{"formula": "(010) Ba2GdMoO6 surface", "sg": "#12", "case": "GdMoO4-terminated, with O beneath, from the bulk band edges", "xc": "r2SCAN+U", "ionization potential (IP) [eV]": 3.99}
{"formula": "LaTa3O9", "sg": "#12", "case": "oxygen-site fluorine (F_O), site 4i at 0.32 0 0.0, in the growth that favours it most", "xc": "r2SCAN with HSE06 band edges", "formation energy (charge +1, Fermi level at VBM) [eV]": -3.63, "formation energy (charge 0, Fermi level at VBM) [eV]": 0.16}
{"formula": "Cu2HgSiSeS3", "sg": "Cm", "case": "(110) surface, ending in half a plane of Hg over Se, from the bulk band edges", "xc": "HSE06", "ionization potential (IP) [eV]": 5.48}
{"formula": "Sn2P2Se6", "sg": "#14", "case": "selenium-site nitrogen (N_Se), site 4e at 0.29 0.7 0.96, in the growth that favours it most", "xc": "r2SCAN+rVV10 with HSE06 band edges", "remark": "further charges may be stable", "formation energy (charge 0, Fermi level at VBM) [eV]": 2.43, "formation energy (charge -1, Fermi level at VBM) [eV]": 2.59}
{"formula": "(100) K2CaZr(C2O4)4·8H2O surface", "sg": "#82", "case": "O-terminated, with O (out of 3 O), C, half a layer of H, C, 2 O (out of 3 O), O, 2 H, 2 O and O beneath", "xc": "r2SCAN+rVV10", "shift of the outer O atoms toward the vacuum, relative to the slab midplane [Å]": -0.95}
{"formula": "(110) CsNa2BO3 surface", "sg": "#59", "case": "terminated by half a layer of Cs, with Na beneath", "xc": "r²SCAN", "shift of the outer Cs atoms toward the vacuum, relative to the slab midplane [Å]": -0.06}
{"formula": "KNaTe", "sg": "#62", "case": "tellurium-site nitrogen (N_Te), in the growth that favours it most", "xc": "r2SCAN+rVV10 with HSE06 band edges", "formation energy (charge +3, Fermi level at VBM) [eV]": 2.42, "formation energy (charge +2, Fermi level at VBM) [eV]": 1.42, "formation energy (charge 0, Fermi level at VBM) [eV]": 2.84, "formation energy (charge -1, Fermi level at VBM) [eV]": 5.00}
{"formula": "Si", "case": "fluorine-vacancy pair (F_i–V_Si)", "xc": "r²SCAN", "(1+/0) charge transition level above the VBM [eV]": 0.20, "acceptor ionization energy (0/1−) [eV]": 0.68}